First-principles data

formula  functional  remark  harmonic free energy of adsorption at 10 Pa (200 °C) [eV]  harmonic free energy of adsorption at 10 Pa (300 °C) [eV]  harmonic free energy of adsorption at 10 Pa (400 °C) [eV]
Mo(111) with adsorbed MoCl5  RPBE//rev-vdW-DF2  the same calculation in rev-vdW-DF2 missed its lab check on binding energies; some starts fell apart, so it may be short-lived  -3.52  -3.23  -2.95